When a substrate-free layer, 3.02 nm thick, parallel to the (0001) plane of MoP (molybdenum phosphide) (P-6m2, no. 187) (19 atomic layers, both faces Mo-terminated, with 5.5 H atoms/nm² adsorbed in an ordered layer on the top face, 300 K, current along [11-20]) is calculated with DFT (r2SCAN) (remark: not checked against measurements), the ballistic conductance per width is 19.8 G₀/nm, the ballistic conductance per cross-sectional area is 0.508 ×10¹⁵ S/m², the ratio to the bulk's ballistic conductance per area is 0.847, the ratio to the bulk's conductivity (at the same constant relaxation time) is 0.559 and the ratio to the clean film's ballistic conductance (along the same crystal direction) is 0.888. When an As vacancy near the interface of HfO2 on In-terminated InAs(001) (1.9 Å into the InAs from interface 1, the upper cation-terminated (001) face of InAs against HfO2, at a site bonded to 4 In) is calculated with hybrid DFT (HSE06) (remark: one site in one model; this method missed its lab check), the isotropic In-115 hyperfine coupling of the atom with the most spin (charge state 0) is 2091.8 MHz. When an O atom (of a hydroxyl; neighbours Ga at 1.96 Å (which has 5 O), Ga at 1.97 Å (5 O); H at 0.974 Å; 0.97 Å from the defect) at interstitial H (charge -1; as a hydroxyl; nearest metals Ga at 2.4 Å, Ga at 2.5 Å, Ga at 2.5 Å, Ga at 2.7 Å and Ga at 2.9 Å) in non-crystalline Ga-Zn oxide of metal composition Ga:Zn = 5:1 is calculated with r2SCAN ΔSCF (remark: a learned potential made the glass; metals trap two of the electrons; includes a lasting rearrangement of the glass; without the cell's charged background, about 0.2 eV higher per unit of positive charge), the core-level O 1s binding-energy shift (relative to its element's mean in the defect-free film) is 0.93 eV. We ran harmonic transition-state theory on r2SCAN+rVV10//rev-vdW-DF2 on the reaction Co(EtCp)2* → Co(EtCp)* + (EtCp)* on Co/Si-terminated CoSi2(110) (remark: the same calculation in rev-vdW-DF2 missed its lab check on barriers; DFT didn't follow the whole path) and found that its log10 of the forward rate constant in s⁻¹ (200 °C) is -2.8, its log10 of the forward rate constant in s⁻¹ (300 °C) is -0.1, its log10 of the forward rate constant in s⁻¹ (400 °C) is 1.9, its log10 of the backward rate constant in s⁻¹ (300 °C, per site at unit coverages) is -16.6 and its log10 of the reaction probability per collision from the gas (300 °C) is -4.7.